{"compound": "BaHfSb2O8", "space_group": "C2/m", "system": "at the lattice parameters of BaHfAs2O8", "method": "r2SCAN+D3(BJ)-ATM", "computed E_gap [eV]": 3.0}
{"compound": "V2Ru3Cu", "space_group": "P4/mmm", "method": "PBEsol", "softest optical mode frequency at q = 0 (negative if unstable) [cm^-1]": 91.18, "basal-plane ρe-ph at 300 K [uOhm cm]": 18.10, "ρph(300 K) along c [uOhm cm]": 23.33, "electron-phonon mass enhancement parameter λ": 0.298, "300 K electron mean free path [nm]": 9.535}